First-principles data

## Si-doped Σ9 (221)[1-10] symmetric tilt grain boundary in bcc W, substituted for W, areal solute concentration 1.11 atoms/nm²
LAK + Landauer transport results
remark: the same calculation in r2SCAN missed its lab check on pure metals' clean boundaries; may not be converged
impurity-induced excess boundary resistance (resistance × area): 0.15 fΩ m²
specific resistance (resistance × area): 2.33 fΩ m²
mean electron reflection probability: 62.8 %
area-normalised Landauer conductance, G/A: 0.2696 ×10¹⁵ S/m²